DFT results

Within DFT (r2SCAN), Ti<sub>3</sub>ZnC<sub>2</sub> MAX phase is found to have a phonon-limited resistivity at 300 K of 24 μΩ cm.
Within DFT (r2SCAN), ZnPtAs (space group F-43m, no. 216) (remark: doubtful: two programs disagree under PBEsol) is found to have a phonon-limited resistivity at 300 K of 36 μΩ cm.